Simulation summary

- Si dangling bond (backed by one Ge, one O and one Si) with added O near the interface of HfO2/SiO2 on Si0.75Ge0.25(001) strained to Si, 0.6 Å into the Si0.75Ge0.25 from interface 1, the upper (001) face of Si0.75Ge0.25 against SiO2: r²SCAN (remark: one site in one model; shallow levels aren't counted; a lower structure may be missing; the passivant also bonds to other atoms; the defect moves or rebonds away from this site) stable charge state at the VBM of Si0.75Ge0.25 1 e, stable charge q at the Si0.75Ge0.25 conduction-band edge Fermi level position -1 e
- adsorbate-free W(110), C atom (in C8H13Pt; bonded to 3 C and Pt) of reacted Pt(MeCp)Me3 (split into C8H13Pt (on W) and CH3 (on W)), coverage 0.88 per nm²: PBEsol ΔSCF on r²SCAN+rVV10 geometries (remark: not checked against measurements; other products may be lower) core-level C 1s binding-energy shift (relative to C bonded to 3 C and Pt in gaseous Pt(MeCp)Me3, after adding the adsorbate-free surface's work function) -1.08 eV
- gaseous HfCp2(NH2), name: amidobis(cyclopentadienyl)hafnium: ωB97X-D3(BJ) zero-point vibrational energy 5.304 eV
- MgO in Fm-3m, vacancy of Mg, charge -1, spin 1/2, about C4v symmetry, nucleus: O with 5 Mg at 2.14 to 2.22 Å, with the most spin: r²SCAN on HSE06 geometries (remark: HSE06, which gave the structure, may spread the hole too far) electric quadrupole interaction constant eQV_zz/h of O-17 -10.5 MHz, Voronoi spin population of the atom 0.578 electrons
- gas-phase ion-pair formation e⁻ + AlMe2 → AlMe⁺ + CH3⁻ + e⁻: ωB97M-V//ωB97X-D3(BJ) (remark: not checked against measurements) thermochemical reaction threshold ΔE(0 K) 9.45 eV
- CH2(ads) on TiN(111) with NH termination, one NH on every next nitrogen lattice site, coverage 1.08 per nm², reacted: CH3 (with H from the surface, on N): rev-vdW-DF2 (remark: not checked against measurements; an idealized termination; other products may be lower) energy of reactive adsorption from the gas phase, negative for exothermic adsorption -4.45 eV
- Sr-doped polar orthorhombic HfO2 (Pca2₁) with Sr on 3.12% of cation sites and charge-compensating vacancies on 1.56% of O sites, (111) film at +2% biaxial strain, one quasi-random Hf31SrO63 cell, lowest unconstrained path found for polarization reversal in 32 formula units: r²SCAN+rVV10 (remark: not checked against measurements; the path passes a structure below both polar states) energy barrier for polarization reversal 34.3 meV per formula unit
- orthorhombic NiSi in Pnma, orthorhombic, B randomly substituted for Si, 6.2 per 100 lattice sites, or 12% of the Si sites, atoms at rest, averaged over directions: LDA + Kubo-Greenwood on PBEsol geometries (remark: not checked against measurements; the extrapolation to zero broadening is over 20% unsure; a cell changed shape, which a film might not allow) ρ_res 18.9 μΩ·cm, residual resistivity per unit defect concentration 3.0 μΩ cm per % of sites
- β-Ga2O3 (C2/m) with 2.78% I occupancy of the O sublattice (N_I = 1.6×10²¹ cm⁻³), periodic array of neutral dopants, site beside 3 Ga (1 of them tetrahedral), at the undoped r2SCAN lattice, no spin-orbit coupling: TASK on r²SCAN geometries (remark: not checked against measurements; forms that distort the whole host were lower) number of conduction-band electrons per donor 1
- amorphous InGaZnO4 (cooled at 270 K/ps), O atom (bonded to 2 In, 1 Ga and 1 Zn; 3.52 Å from the defect) at an O vacancy (charge 0; the missing O was bonded to 2 In, 1 Ga and 1 Zn; nearest metals Zn at 1.8 Å, In at 1.9 Å, In at 2.7 Å, Ga at 3.3 Å and Ga at 3.5 Å): r²SCAN (remark: not checked against measurements; a learned potential made the glass; includes a lasting rearrangement of the glass; with the core hole its sign may differ) O 1s binding energy shift without final-state effects, relative to the O average in the defect-free film 0.22 eV, initial-state O 1s core-level binding energy shift relative to the same atom in the defect-free structure -0.42 eV
- unsupported (001) nanosheet comprising 6 cationic layers of m-Hf0.5Zr0.5O2 (P21/c), Hf and Zr in alternate planes, with 4 H2O taken up on each face per 27 Å² cell: PBEsol on r²SCAN+rVV10 geometries (remark: not checked against measurements) energy with respect to the bulk monoclinic (P21/c) phase and isolated H2O at 0 K -273.4 meV per cation, E_rel of the parent crystal (reference: bulk monoclinic P21/c) 0.1 meV per cation
- 2-atom Cu cluster on hydroxylated monoclinic HfO2(-111), with 2.3 terminal OH and 2.3 bridging OH per nm², lowest form found, unreacted with the surface: rev-vdW-DF2 (remark: the same calculation in r2SCAN+rVV10 missed its lab check) cluster binding energy per atom vs. separated adatoms on the surface (positive = bound) 1.09 eV, E_detach (one atom to an isolated adatom) 2.17 eV, excess energy per atom relative to the bulk metal 1.44 eV, per-atom atomisation energy of the adsorbed cluster into gas-phase atoms, leaving the clean slab 2.15 eV
- clean NiAl(110) surface, Ge atom (in GeH3; bonded to 3 H, and to 2 Ni of the surface) of reacted GeH4 (split into GeH3 (on Ni) and H (on Ni)), coverage 1.08 per nm²: r²SCAN ΔSCF on r²SCAN+rVV10 geometries (remark: its lab check passed, but had no case like this; a 3p hole stands in for the 3d one; other products may be lower) Ge 3d5/2 BE (vs. E_F, one-point calibration to experiment) 29.46 eV
- ZB GaAs, substitutional Ni impurity at the Ga site: r²SCAN (remark: this charge state isn't settled) Bader charge on Ni for defect charge state q = 0 0.38 e
- hexagonal Si3N4 in P63/m, hexagonal, β-Si3N4-type structure, in shear on (01-10) along [2-1-10], other stresses relaxed: r²SCAN (remark: past the peak, where the crystal may have given way) relative change in shear-plane spacing at 20.6% shear strain -0.4 %
- gas-phase reaction [Sc(iBu)3]2 → 2 Sc(iBu)3: a collision-limit estimate on ωB97M-V//PBE0-D3(BJ) (remark: not checked against measurements) log10 k_∞ (s⁻¹), upper bound, 200 °C 0.0, log10 k_∞ (s⁻¹), upper bound, 300 °C 3.8, log10 k_∞ (s⁻¹), upper bound, 400 °C 6.4
- TiN(001)/a-Al2O3/TiN(001) stack with 5.2 extra O atoms per nm², added O atom (bonded to 4 Ti at 1.90 to 1.91 Å; 3.2 Å into the electrode from the electrode's outer plane) at interstitial O (3.2 Å into the electrode from the electrode's outer plane) in a stack: r²SCAN (remark: one small model of the interface; the stack has a lower, rebuilt form) oxygen net charge from Bader partitioning of the ground-state density -1.15 e
- α-cristobalite SiO2(101) with 4.9 single silanols per nm², adsorbed product of the step O-Hf(NEtMe)3* + NH3 → O-Hf(NH2)(NEtMe)2* + HNEtMe (earlier: Hf(NEtMe)4 binds at O-H and loses NEtMe as HNEtMe), coverage 0.61 per nm²: r²SCAN on r²SCAN+rVV10 geometries (remark: the product may have lower forms) adsorption-induced vacuum level shift ΔE_vac (relative to the surface without adsorbate) -0.44 eV
- amorphous Al2O3 with 7.2 OH per nm², reaction O-H* + Mo(NtBu)2(NMe2)2 → O-Mo(NtBu)2(NMe2)* + HNMe2 (Mo(NtBu)2(NMe2)2 = bis(tert-butylimido)bis(dimethylamido)molybdenum) at a full inhibitor layer of aniline (bound by aniline + OH* → C6H6N* + H2O; 4.5 per nm²), less one molecule per cell,, 1.11 nm² cell: r²SCAN+rVV10 (remark: not checked against measurements; crowded by its periodic images; from a constrained structure, not a true saddle; one patch of a glass that a learned potential made; the slab has a lower form) transition-state energy relative to the adsorbed state 6.28 eV
- outward diffusion of O at the Si-terminated MnP-type RhSi(011) surface, axes b < a < c, 1.3 O atoms/nm², from its most stable site 2.15 to 4.3 Å deep to that up to 2.15 Å deep: rev-vdW-DF2 + harmonic transition-state theory (remark: not checked against measurements; a whole plane shifted sideways, so it may depend on the slab's size) log₁₀ k (T = 200 °C, k in s⁻¹) 11.2, log₁₀ k (T = 300 °C, k in s⁻¹) 11.5, log₁₀ k (T = 400 °C, k in s⁻¹) 11.7
- MoO2Br adsorbed on Mo(110) precovered with 10.7 O per nm², 1.12 nm² cell: optB88-vdW//rev-vdW-DF2 (remark: the same calculation in rev-vdW-DF2 missed its lab check on clean surfaces; the layer rearranges into a higher form than its reference, and a lower one may exist; the layer has a lower arrangement that the search missed) adsorption energy, with more negative values meaning stronger binding -3.89 eV
- monoclinic ScAl7N8 in Cm, monoclinic, substitutional Re impurity at the Sc site, an ordered alloy, with the pure elements as reservoirs: HSE (remark: a hybrid suits this metal reservoir poorly; not checked against measurements) ΔH_f (E_F = E_VBM + E_g/2) 6.10 eV, q minimizing the formation energy E_f(q) at E_F = E_g/2 above the VBM 1 e, formation energy E_f of the defect with charge +4 for a Fermi level at the top of the valence band -0.50 eV, formation energy E_f of the defect with charge +3 for a Fermi level at the top of the valence band -0.13 eV, formation energy E_f of the defect with charge +2 for a Fermi level at the top of the valence band 0.81 eV, formation energy E_f of the defect with charge +1 for a Fermi level at the top of the valence band 3.41 eV
- the gas-phase addition MoO2Br2 + BCl3 → MoO(BCl2O)Br2Cl: PBE0-D3(BJ)//ωB97X-D3(BJ) (remark: not checked against measurements) enthalpy of reaction at 298 K -45.4 kJ/mol
- otherwise H-covered 4H-SiC(0001), reaction SiHCl3(g) → SiHCl2* + Cl* (dissociative adsorption) at two neighbouring top atoms (bare Si and bare Si), 0.98 nm² cell: r²SCAN+rVV10 (remark: not checked against measurements; its electronic state is in doubt) reaction energy from separated reactants to product -2.88 eV
- oxidation of the Si–H bond in SiH3-H by H2O2 in aqueous solution, 3 further explicit waters, etchant at 1 mol/L, one-step oxidation: B3LYP-D4/C-PCM (remark: this method missed its lab check) free energy rise between the two structures that determine the ωB97M-V barrier (25 °C) 135.8 kJ/mol
- Al0.83Sc0.17N:Y (16.7 cat%), layered hexagonal structure with the layers fixed flat, stress-free, one quasi-random Al32Sc8Y8N48 cell: GGA-PBEsol (remark: not checked against measurements) energy referenced to the wurtzite polymorph 109.4 meV per formula unit
- zircon-type HfSiO4, complex formed by a substitutional Y impurity at the Hf site and the H interstitial, charge 0, C1 symmetry: PBEsol at r²SCAN's lattice d(H–O) at the defect 1.017 Å, H···O distance from the defect H atom to the nearest acceptor it points toward 1.794 Å
- gas-phase reaction HfCp2Cl2 + SiH(OSiH3)3 → HfHCp2Cl + SiCl(OSiH3)3, second reactant: a molecular model of a hydride; surface modeled: silica: ωB97X-D3(BJ) r(Hf–Cl) of the reacting bond in the first reactant 2.41 Å, Mayer's bond order for the reacting hafnium-chlorine bond in the first-listed reactant 1.03, atomic charge of Hf in the first reactant from Hirshfeld population analysis 0.51 e, r(Si-H) for the reacting bond of reactant 2 1.47 Å, Mayer bond order of the second reactant's reacting silicon–hydrogen bond 0.97, partial atomic charge (Hirshfeld) on the reacting silicon of the second reactant 0.56 e
- Al in place of one Rh atom 2.3 Å below the Al/Rh-terminated RhAl(110) surface: rev-vdW-DF2 vertical position of Al above the clean surface's outermost atoms -1.92 Å, Al offset from the lattice site 0.33 Å, Al–Rh nearest-neighbour distance 2.59 Å, nearest Al–Al distance for the Al atom 2.68 Å, Bader effective charge of Al 1.14 e, maximum host-atom displacement 0.37 Å
- vacancy-compensated Pbcn-HfO2 containing 6.25 at.% La and 6.25 at.% Sc on a cation basis with 3.12% of its O sites empty, stress-free, one quasi-random Hf28La2Sc2O62 cell: r²SCAN+rVV10 ECN(O) 2.8, mean bond length at O sites 2.082 Å
- Y-doped polar orthorhombic Hf0.5Zr0.5O2 (Pca2₁) with Y on 6.25% of cation sites and charge-compensating vacancies on 1.56% of O sites, (001) film at -3% biaxial strain, one quasi-random Hf15Zr15Y2O63 cell, uniform polarization reversal with oxygen crossing the cation planes, through Pbcm: LDA (remark: not checked against measurements) energy barrier for polarization reversal 113.5 meV per formula unit, E_reversed − E_initial (dopants fixed in place) 2.0 meV per formula unit, spontaneous polarization P_s (half the switched charge along c) 67.1 μC/cm²
- beryllium–lead neutral-atom pair in isolation, lowest electronic state found, spin-unrestricted: scalar-relativistic CCSD(T) (remark: unlike r2SCAN's) number of excess majority-spin electrons at a distance of 0.6 Å 0.00